[r2SCAN+D3(BJ)] ZnAg3 (P6_3/mmc), Cu_Zn defect, 16.7% Cu doping (remark: doubtful): density of states within about 0.4 eV of the Fermi level = 0.252 states/eV per atom
[DFT (PBE)] Nb2W2Mo (C2/m), (1 0 0) surface, 6.6 Å thick film: work function = 4.26 eV
[r2SCAN meta-GGA] PdNiSi2 (Pmn21), neutral Ni vacancy, 32-atom cell: density of states within about 0.4 eV of the Fermi level = 0.282 states/eV per atom
[DFT-LDA] B20 manganese monosilicide, (0 0 1) surface, 8.9 Å thick film: work function = 4.35 eV
[LDA+U] In2AlGaZn2O8 (R3m): mean electron mass = 0.25 m_e
[PBE+D3] zinc-blende AlP (F-43m), (110) surface, 7.8 Å film: ionization energy = 5.78 eV
[DFT (PBE)] TiRuO4 (Cmmm), (1 0 0) surface, 6.5 Å thick film: work function = 5.72 eV
[PET-OMat-S (machine-learned potential)] Fe2SbAsS2 (P-1), (001) surface, 10.8 Å film: surface energy = 0.91 J/m2